Computed values

Compound & Space group & Functional & Lowest Γ-point phonon frequency excluding acoustic modes (imaginary reported as negative) [cm⁻¹] \\
\hline
Na$_{2}$K$_{3}$RbSb$_{2}$ & #156 & MACE-MPA-0 (machine-learned potential) & 38.39 \\